Q: What does DFT-r2SCAN give for ZrFe2B2 (space group No. 139)?
A: The field gradient Vzz (B) is -0.23 ×10²¹ V/m², the field gradient's asymmetry (B) is 0.00, the quadrupole coupling size (B) is 0.225 MHz and the highest NQR line (B) is 0.112 MHz.

Q: What does DFT-r2SCAN give for Ta5P4 (space group No. 87)?
A: The field gradient Vzz (P) is 2.08 ×10²¹ V/m² and the field gradient's asymmetry (P) is 0.99.

Task: estimate the r²SCAN+rVV10 result for Ra2TeF2 (space group I4/mmm).
Answer: field gradient Vzz (Ra) 12.2 ×10²¹ V/m², field gradient's asymmetry (Ra) 0.00, field gradient Vzz (Te) 3.82 ×10²¹ V/m², field gradient's asymmetry (Te) 0.00, field gradient Vzz (F) 0.196 ×10²¹ V/m² and field gradient's asymmetry (F) 0.00

Task: estimate the DFT-r2SCAN result for Dy3Ni13B2 (space group No. 191).
Answer: field gradient Vzz (B) -0.63 ×10²¹ V/m², field gradient's asymmetry (B) 0.00, quadrupole coupling size (B) 0.619 MHz and highest NQR line (B) 0.309 MHz

Q: What does DFT-r2SCAN give for HfTi2AlN (space group No. 123)?
A: The field gradient Vzz (N) is 1.67 ×10²¹ V/m², the field gradient's asymmetry (N) is 0.02, the quadrupole coupling size (N) is 0.826 MHz and the highest NQR line (N) is 0.623 MHz.

Task: estimate the DFT-r2SCAN result for Y12Co6Si (space group No. 204).
Answer: field gradient Vzz (Si) 0.00 ×10²¹ V/m²

Task: estimate the r²SCAN+rVV10 result for RbBa2PaS5 (space group No. 71).
Answer: field gradient Vzz (Rb) 2.99 ×10²¹ V/m², field gradient's asymmetry (Rb) 0.45, quadrupole coupling size (Rb) 9.67 MHz, highest NQR line (Rb) 4.99 MHz, field gradient Vzz (Ba) -6.69 ×10²¹ V/m² and field gradient's asymmetry (Ba) 0.51

Q: What does r²SCAN+rVV10 give for Cs2CaThS4 (space group No. 10)?
A: The field gradient Vzz (Ca) is 1.22 ×10²¹ V/m², the field gradient's asymmetry (Ca) is 0.19, the quadrupole coupling size (Ca) is 1.20 MHz, the highest NQR line (Ca) is 0.257 MHz, the field gradient Vzz (Th) is 21.1 ×10²¹ V/m² and the field gradient's asymmetry (Th) is 0.70.